Calculated properties

Task: estimate the r2SCAN result for TiSi4C5 (R3m).
Answer: mass density 3.362 g cm⁻³, mean nearest-neighbour distance 1.899 Å, a 3.125 Å, cell parameter along the c axis 38.58 Å and Ti-site bond length averaged over the 4 nearest neighbours 1.997 Å